crystal	space group	theory	remark	K/μ	longitudinal wave velocity [km/s]	transverse sound velocity [km/s]	mean sound speed [km/s]	Debye temp. [K]	minimum lattice thermal conductivity [W/(m·K)]
CaSnB2S6	R-3	r²SCAN	-	2.10	5.58	3.01	3.36	362	0.84
Rb3AsSe16	Fd-3	r2SCAN+rVV10	-	2.44	2.59	1.33	1.49	145	0.31
Cu4Au	I4/m	r²SCAN	metallic, and in good metals electrons carry most of the heat	3.69	4.32	1.93	2.17	277	0.83
Ba3In4O9	R32	r²SCAN	-	2.52	5.20	2.65	2.97	355	0.94
Sr3CaP3	P213	r2SCAN+rVV10	metallic, and in good metals electrons carry most of the heat	1.96	4.69	2.59	2.88	287	0.61
CuAsTe	Pnma	r²SCAN	metallic, and in good metals electrons carry most of the heat	2.61	3.91	1.97	2.21	226	0.51
Ba3Ir2Ga3	Cmcm	r²SCAN	metallic, and in good metals electrons carry most of the heat	2.94	2.80	1.35	1.52	151	0.34
Ir5In2B4	Cm	r²SCAN	metallic, and in good metals electrons carry most of the heat	3.44	4.60	2.10	2.37	297	0.87
Sr3Sn2As4	P21/c	r2SCAN+rVV10	-	1.55	4.06	2.39	2.65	256	0.52
CsSnSe3	P-1	r2SCAN+rVV10	-	2.14	2.41	1.29	1.44	133	0.27
CoCrS3	P21/m	r²SCAN	-	1.61	5.82	3.39	3.76	441	1.1
SrRuF6	P-1	r²SCAN	-	2.00	4.18	2.29	2.55	325	0.89
ScZrCoNi	F-43m	r²SCAN	metallic, and in good metals electrons carry most of the heat	1.98	5.54	3.04	3.39	400	1.0
Y2Cu3ZnAl4	P-4m2	r²SCAN	metallic, and in good metals electrons carry most of the heat	2.08	5.55	3.01	3.36	386	0.96
VMnRu2	Fm-3m	r²SCAN	metallic, and in good metals electrons carry most of the heat	2.16	6.37	3.41	3.81	477	1.3
CuGaAlO4	P4122	r²SCAN	-	2.35	7.71	4.02	4.49	626	1.9